crystal, case, functional, remark, result
orthorhombic Ru4Si3(001) on a rock-salt LiF(100) substrate, -, r2SCAN+rVV10 with HSE06 band edges, this method failed a lab check: a barrier's change between two metals on one substrate, n-type Schottky barrier 6.11 eV; p-type Schottky barrier 5.74 eV
tetragonal InGaSb2(100) [zincblende (110)] on a tetragonal Ga2AsP(112) [zincblende (110)] substrate, -, r2SCAN+rVV10, -, interfacial work of separation 0.74 J/m^2; minimum interfacial distance 2.41 Å; interfacial dipole shift -0.36 eV
orthorhombic ZrGe2(021) on a rhombohedral RbLaSe2(0001) substrate, -, r2SCAN+rVV10, this method failed a lab check: work of separation, interfacial work of separation 0.27 J/m^2
hexagonal WN(10-10) on a monoclinic SrBi2O4(100) substrate, -, r2SCAN+rVV10, this method failed a lab check: work of separation, interfacial work of separation 0.51 J/m^2
1L-WSe2 in contact with W(100), -, r2SCAN+rVV10 with HSE06 band edges, "this method failed a lab check: a barrier's change between two contacts, against spectra", n-type Schottky barrier 0.691 eV; p-type Schottky barrier 1.058 eV
Fm-3m Ni(110) on F-43m InAs(110), -, r2SCAN+rVV10, -, minimum interfacial distance 2.35 Å; interfacial dipole shift -0.03 eV
cubic GaAs(110) on a hexagonal Si3N4(10-10) substrate, -, r2SCAN+rVV10, -, interfacial work of separation 1.64 J/m^2; minimum interfacial distance 1.89 Å; interfacial dipole shift -1.34 eV
hexagonal CaIn2P2(0001)/trigonal La2O3(0001) heterointerface, -, r2SCAN+rVV10 with HSE06 band edges, -, valence band offset ΔEv (positive if lower in the substrate) 2.53 eV; conduction band offset ΔEc (positive if lower in the substrate) -1.60 eV
trigonal Ti6O(0001) on a cubic BN(111)B substrate, -, r2SCAN+rVV10, this method failed a lab check: work of separation, interfacial work of separation 4.57 J/m^2
Pm-3m PdCu3(100) on Fm-3m ErAs(100), -, r2SCAN+rVV10, -, interfacial work of separation 2.25 J/m^2; minimum interfacial distance 2.55 Å; work function of the film minus that of the substrate 0.87 eV
PtZn in contact with 6H-SiC(000-1), -, r2SCAN meta-GGA, -, interfacial energy γ 1.34 J/m^2
tetragonal CdZnTe2(001) [zincblende (100)] on a monoclinic Li3TaO4(001) substrate, -, r2SCAN+rVV10, -, interfacial work of separation 0.75 J/m^2; minimum interfacial distance 1.96 Å; interfacial dipole shift 0.69 eV
C15 PrMg2(100) on a tetragonal Si3Ge(110) [diamond structure (100)] substrate, -, r2SCAN+rVV10, -, minimum interfacial distance 2.57 Å; interfacial dipole shift -1.63 eV
Ga in place of Si at the interface of NiSi2(001) on Si(001), 1.69×10¹⁴ per cm², r2SCAN meta-GGA, an idealized interface; this method failed its lab check, "substitutional impurity energy in the bulk of the silicon, referenced to the principal interfacial site 0.80 eV; relative energy (Si site in the 7th atomic layer of Si vs. main interface site) 0.68 eV; E_rel (substitutional, Si atomic layer 3, main interface site = 0) 0.24 eV; substitutional impurity energy in the second atomic plane of silicon, referenced to the principal interface site 0.14 eV; site energy w.r.t. the main interface site (substitutional, 1st Si atomic layer) 0.15 eV; energy change on moving the impurity from the main interface site to the Si site in the second atomic layer of NiSi2 0.00 eV"
orthorhombic MgGeN2(010)/monoclinic ScAl3N4(010) [wurtzite (11-20)] heterointerface, -, r2SCAN+rVV10 with HSE06 band edges, -, valence band offset ΔEv (positive if lower in the substrate) 0.04 eV; conduction band offset ΔEc (positive if lower in the substrate) -0.83 eV
"tetragonal CdZnTe2(112) [zincblende (110)]/tetragonal InGaSb2(112) [zincblende (110)] heterointerface, lattice match 2", -, r2SCAN+rVV10, not checked against measurements, valence band offset ΔEv (positive if lower in the substrate) -0.66 eV; conduction band offset ΔEc (positive if lower in the substrate) 0.60 eV
tetragonal Li2CN2(101)/orthorhombic BaGeO3(001) heterointerface, -, r2SCAN+rVV10 with HSE06 band edges, -, valence band offset ΔEv (positive if lower in the substrate) 2.29 eV; conduction band offset ΔEc (positive if lower in the substrate) 1.70 eV
cubic CoSi(110) on a monoclinic CuNbO3(110) substrate, -, r2SCAN+rVV10 with HSE06 band edges, this method failed a lab check: a barrier's change between two metals on one substrate, n-type Schottky barrier 0.61 eV; p-type Schottky barrier 1.63 eV
junction between PbZr0.25Sn0.75O3 and YInO3 grown on PbZr0.25Sn0.75O3(001), -, a dielectric-dependent hybrid with spin–orbit coupling, this method failed a lab check: barrier for electrons, conduction band offset ΔEc (positive if lower in the first layer) 0.393 eV
tetragonal TiSb2(110) on a hexagonal MgTe(10-10) substrate, -, r2SCAN+rVV10, -, minimum interfacial distance 2.90 Å; interfacial dipole shift 0.16 eV
"cubic GaP(100)/tetragonal ZnGeP2(100) heterointerface, lattice match 3", -, HSE06 hybrid DFT, not checked against measurements, valence band offset ΔEv (positive if lower in the substrate) -0.10 eV; conduction band offset ΔEc (positive if lower in the substrate) 0.25 eV
RuO2(110) covered by Sr(111), -, r2SCAN+rVV10, -, interface spacing 1.04 Å
YPt3 in contact with β-Ga2O3(100), -, r2SCAN with HSE06 band edges, this method failed its lab check, n-type Schottky barrier 0.75 eV; p-type Schottky barrier 3.43 eV
P212121 KAs(001) on I4/mmm Sr4As2O(101), -, r2SCAN+rVV10 with HSE06 band edges, -, valence band offset ΔEv (positive if lower in the substrate) 0.27 eV; conduction band offset ΔEc (positive if lower in the substrate) -0.13 eV